{"formula": "Ag₃CrTe₄", "sg": "P-43m", "xc": "PET-OMat-S (machine-learned potential)", "lowest zone-center optical phonon frequency (negative if imaginary) [1/cm]": 32.11}
{"formula": "BaNa2La", "sg": "P4/mmm", "xc": "DFT (PBEsol)", "lowest zone-center optical phonon frequency (negative if imaginary) [1/cm]": 29.11}
{"formula": "3R-S₂W", "case": "+4.5% shear deformation between [11-20] and [0001]", "xc": "rVV10", "lowest zone-center optical phonon frequency (negative if imaginary) [1/cm]": 278.8}
{"formula": "1T-HfS₂", "sg": "P-3m1", "case": "at a pressure of 1 GPa", "xc": "DFT-LDA", "lowest zone-center optical phonon frequency (negative if imaginary) [1/cm]": 157.9}